Task: estimate the DFT (r2SCAN) result for CaSnO3 [Imma, #74].
Answer: electron DOS effective mass 0.39 m₀, effective DOS N_c (T = 300 K) 6e+18 cm^-3, ΔE to next CB 3.21 eV, hole effective mass m_h* 2.1 m₀, m_h* (DOS) 2.9 m₀ and hole effective density of states (Nv) at 300 K 1.2e+20 cm^-3